Computed values

compound  symmetry  case  theory  remark  smallest in absolute value of the three ⁹Be principal hyperfine couplings [MHz]  middle in absolute value of the three ⁹Be principal hyperfine couplings [MHz]  largest in absolute value of the three ⁹Be principal hyperfine couplings [MHz]
4H-carborundum  P63mc  pair made of Al incorporated on the Si sublattice and Be incorporated on the Si sublattice, 4H polytype, charge 0, spin 1/2, on the hexagonal site of Si and the quasi-cubic site of Si, about Cs symmetry, nucleus: Be with 2 C at 1.74 to 1.80 Å, part of the defect, 2.08 Å from the atom with the most spin  HSE06  the ground state is unsure; may be spin-contaminated  6.51  7.53  13